| Formula | Space group | System | Method | Lattice constant a [Å] | Lattice constant b [Å] | Lattice constant c [Å] | Mean distance from the doped site to its 5 nearest neighbours [Å] | Change in volume per atom [%] |
|---|---|---|---|---|---|---|---|---|
| InBr | Cmcm | Zn_In center, substitution level 1/12 | GGA-PBE | 4.678 | 12.44 | 4.486 | 3.029 | -4.674 |